Simulation summary

C15 Ni$_{2}$Pr / r²SCAN / v$_{F}$ 4.29 10⁵ m/s
D019 GaTi$_{3}$ (P6$_{3}$/mmc) / r²SCAN / v$_{F}$ 2.53 10⁵ m/s
SnRhLa (P$\bar{6}$2m) / r²SCAN / v$_{F}$ 2.66 10⁵ m/s
Ti2Ni2In (P4/mbm) / r²SCAN / v$_{F}$ 3.55 10⁵ m/s
Ni$_{20}$Ti$_{3}$P$_{6}$ (R3m) / r²SCAN / v$_{F}$ 1.10 10⁵ m/s
Sn$_{3}$RuTc$_{2}$Pa$_{3}$ (P$\bar{6}$2m) / r²SCAN / v$_{F}$ 1.98 10⁵ m/s
BiCu$_{2}$Y$_{5}$ (I4/mcm) / r²SCAN / v$_{F}$ 2.10 10⁵ m/s